1. UV2O6 [P-31m], (11-20) surface, 9.9 Å film: DFT-r2SCAN largest spin moment on one atom 1.236 μB
2. TaPd [P4/nmm], Mo atom occupying a Ta lattice site (Mo(Ta)), sublattice concentration 1/16: MS1 density of states within about 0.4 eV of the Fermi level 0.611 states/eV per atom